GdIn11Ge6Te35Se (P1) | r²SCAN+rVV10 | density 5.47 g/cm³ | energy above competing phases 126 meV/atom | cohesive energy 2.96 eV/atom
MgAl2Te4 (P63mc), (11-20) surface | r²SCAN+rVV10 | surface energy 0.42 J/m2
LaFe2P2 (I4/mmm) | r2SCAN | density 6.14 g/cm³ | energy above competing phases 7 meV/atom | cohesive energy 4.92 eV/atom | states at Fermi level 0.43 per eV per atom
SrTh$_2$N$_3$F (R-3m, rhombohedral), (0001) face | r²SCAN+rVV10 | semilocal ionisation energy 3.26 eV | semilocal electron affinity 1.63 eV
Hf$_2$W$_3$Al (R-3m, rhombohedral) | r2SCAN | shear modulus 77 GPa | Young's modulus 204 GPa
IrCu (P6$_3$/mmc, hexagonal), nonmagnetic calculation | r2SCAN | calculated band gap 0.00 eV
SrMg$_3$Pt$_2$ (P6/mmm, hexagonal) | r2SCAN | density 7.12 g/cm³ | energy above competing phases 100 meV/atom | cohesive energy 3.72 eV/atom | states at Fermi level 0.33 per eV per atom
Mg$_{13}$In$_4$Al$_{12}$ (I-43m, cubic) | r2SCAN | formation energy 0.01 eV/atom